Computed values

| Crystal | Symmetry | Case | Functional | Remark | log10 of the vacancy concentration per host atom required to trap 50% of the Cl at 100 °C | log10 of the vacancy concentration per host atom required to trap 50% of the Cl at 400 °C | log10 of the vacancy concentration per host atom required to trap 50% of the Cl at 800 °C |
|---|---|---|---|---|---|---|---|
| Ta2C | P-3m1, no. 164 | Cl at a vacancy trap on the C sublattice | r2SCAN+rVV10 on rescaled r2SCAN geometries | not checked against measurements; the lowest interstitial has a host atom off its site, which may take a high barrier to reach; in the undisturbed crystal it would dissolve less, bind to vacancies more strongly and perhaps move faster | -48.6 | -26.6 | -16.4 |